Computed values

Task: estimate the r2SCAN+U+rVV10 result for the potassium copper manganese chloride KCuMnCl$_{5}$ [C2/c].
Answer: EFG tensor eigenvalue V$_{zz}$ for K 1.74 ×10²¹ V/m², EFG asymmetry parameter η at the K site 0.16, unsigned quadrupole coupling constant (QCC) of K 2.54 MHz, highest ν$_{NQR}$(K) 1.28 MHz, EFG tensor eigenvalue V$_{zz}$ for Cu -14.3 ×10²¹ V/m² and EFG asymmetry parameter η at the Cu site 0.00

Task: estimate the DFT (r2SCAN) result for the scandium copper oxide Sc$_{6}$Cu$_{2}$O [P2$_{1}$/c].
Answer: C$_{44}$ 61.8 GPa, C$_{55}$ 47.5 GPa, C$_{66}$ 39.2 GPa, C$_{15}$ 1.5 GPa, C$_{25}$ 1.0 GPa and C$_{35}$ -2.1 GPa

Q: What does DFT (r2SCAN) give for Rh3PdGe2 [Pmc21]?
A: The unscreened intraband plasma energy is 2.99 eV, the minimum unscreened plasma energy over polarizations is 2.38 eV, the energy of the lowest plasmon mode is 22.13 eV, the −Re(ε)/Im(ε) at a wavelength of 633 nm is 0.10, the solar absorptance α$_{s}$ (opaque) is 41 % and the visible light transmission (VLT) through a 10 nm film is 24 %.

Task: estimate the DFT (r2SCAN) result for Mn2AuN (manganese gold nitride) [P21/m, #11].
Answer: average atomic basin volume of manganese from Bader analysis 10.3 Å³, average atomic basin volume of gold from Bader analysis 20.9 Å³ and average atomic basin volume of nitrogen from Bader analysis 10.7 Å³